First-principles data

Q: What does r2SCAN give for EuNiZnAl<sub>2</sub> (space group No. 107)?
A: The elastic constant C13 is 63.68 GPa, the elastic constant C33 is 111.6 GPa, the elastic constant C44 is 49.58 GPa, the largest spin moment on one atom is 6.753 μB, the Poisson's ratio (Hill average) is 0.297 and the longitudinal speed of sound in a polycrystal is 4.603 km/s.

Q: What does PBEsol give for Cd6ZnS2Se5 (space group R3m)?
A: The elastic constant C13 is 39.48 GPa, the elastic constant C33 is 92.30 GPa, the elastic constant C44 is 14.71 GPa, the Poisson's ratio (Hill average) is 0.360, the longitudinal speed of sound in a polycrystal is 3.808 km/s and the transverse speed of sound in a polycrystal is 1.779 km/s.

Q: What does LDA give for Cd<sub>2</sub>Zn<sub>2</sub>S<sub>3</sub>Se (space group No. 160)?
A: The elastic constant C13 is 47.87 GPa, the elastic constant C33 is 124.5 GPa, the elastic constant C44 is 20.33 GPa, the Poisson's ratio (Hill average) is 0.346, the longitudinal speed of sound in a polycrystal is 4.532 km/s and the transverse speed of sound in a polycrystal is 2.200 km/s.

Task: estimate the PBEsol result for NbCu<sub>3</sub> (space group No. 123).
Answer: elastic constant C13 144.1 GPa, elastic constant C33 217.1 GPa, elastic constant C44 106.9 GPa, Drude plasma energy (mean over directions) 6.319 eV, Drude plasma energy (in the basal plane) 7.153 eV and Drude plasma energy (along c) 4.176 eV

Q: What does PBEsol give for Mg<sub>2</sub>CdTeO<sub>6</sub> (space group No. 146)?
A: The elastic constant C13 is 79.78 GPa, the elastic constant C33 is 212.2 GPa, the elastic constant C44 is 47.05 GPa, the Poisson's ratio (Hill average) is 0.316, the longitudinal speed of sound in a polycrystal is 6.162 km/s and the transverse speed of sound in a polycrystal is 3.193 km/s.

Q: What does HSE06 give for PtPd<sub>2</sub>Cd (space group No. 123)?
A: The elastic constant C13 is 157.1 GPa, the elastic constant C33 is 186.4 GPa, the elastic constant C44 is 82.34 GPa, the Poisson's ratio (Hill average) is 0.383, the longitudinal speed of sound in a polycrystal is 4.019 km/s and the transverse speed of sound in a polycrystal is 1.751 km/s.

Task: estimate the PBEsol result for hcp Li (space group P63/mmc).
Answer: elastic constant C13 4.56 GPa, elastic constant C33 31.38 GPa, elastic constant C44 4.13 GPa, Poisson's ratio (Hill average) 0.345 and longitudinal speed of sound in a polycrystal 5.901 km/s
Experiment gives Li (Im-3m) a longitudinal speed of sound of 6030 m/s, or 6.03 km/s. Experiment gives Li (bcc, Im-3m) a Poisson's ratio of 0.36 (298 K).

Task: estimate the PBEsol result for Cs2Y2S3Te (space group P3m1).
Answer: elastic constant C13 24.05 GPa, elastic constant C33 80.57 GPa, elastic constant C44 23.77 GPa, Poisson's ratio (Hill average) 0.254, longitudinal speed of sound in a polycrystal 3.982 km/s and transverse speed of sound in a polycrystal 2.287 km/s

Q: What does PBEsol give for ScIn<sub>3</sub>O<sub>6</sub> (space group No. 187)?
A: The elastic constant C13 is 96.89 GPa, the elastic constant C33 is 232.0 GPa, the elastic constant C44 is 59.51 GPa, the Poisson's ratio (Hill average) is 0.347, the longitudinal speed of sound in a polycrystal is 6.175 km/s and the transverse speed of sound in a polycrystal is 2.988 km/s.

Task: estimate the PBEsol result for Sc<sub>2</sub>InAlN<sub>4</sub> (space group No. 160).
Answer: elastic constant C13 99.26 GPa, elastic constant C33 439.0 GPa, elastic constant C44 121.1 GPa, Poisson's ratio (Hill average) 0.238, longitudinal speed of sound in a polycrystal 8.427 km/s and transverse speed of sound in a polycrystal 4.942 km/s

Q: What does HISS give for Ir4Bi4TeSe3 (space group R3)?
A: The elastic constant C13 is 83.16 GPa, the elastic constant C33 is 233.0 GPa, the elastic constant C44 is 96.64 GPa, the Poisson's ratio (Hill average) is 0.237, the longitudinal speed of sound in a polycrystal is 4.465 km/s and the transverse speed of sound in a polycrystal is 2.622 km/s.

Q: What does PBEsol give for BaAgZn<sub>2</sub> (space group No. 160)?
A: The elastic constant C13 is 20.90 GPa, the elastic constant C33 is 62.52 GPa, the elastic constant C44 is 6.69 GPa, the Drude plasma energy (mean over directions) is 5.003 eV, the Drude plasma energy (in the basal plane) is 5.726 eV and the Drude plasma energy (along c) is 3.084 eV.